Simulation summary

r²SCAN run on Cd2Ge2PBi3 in C2 finished: density of states N(E) averaged over approximately E_F ± 0.4 eV = 0.100 states/eV per atom